Simulation summary

[PET-OMat-S (machine-learned potential)] orthorhombic WCo₂B₄ (Immm, no. 71): compression modulus = 314 GPa
[optB86b-vdW] cubic Nb₂TiMo (Fm3̄m, no. 225): atomic volume = 16.7 Å³/atom
[r2SCAN meta-GGA] CoRh2Zn (P4/mmm): magnetic moment per atom = 0.92 μ_B/atom
[r²SCAN+D3(BJ)] TiSe2Cl2 (P-1): lowest optical phonon frequency at Γ (imaginary shown as negative) = 68.82 cm^-1
[DFT (PBEsol)] orthorhombic Nb₂CN (Cmc2₁, no. 36): atomic volume = 11.0 Å³/atom
[mBJ] rhombohedral MgCdZn₂S₄ (R3m, no. 160), -2.4% strain applied along the [112̄0] axis: calculated band gap = 3.09 eV
[r2SCAN meta-GGA] hexagonal Mg₆PdIn₂ (P6̄2m, no. 189): formation enthalpy = -0.28 eV per atom
[DFT-LDA] BaRh2Cd (R-3m): mean density of states in a window of roughly ±0.2 eV centred on EF = 0.584 states/eV per atom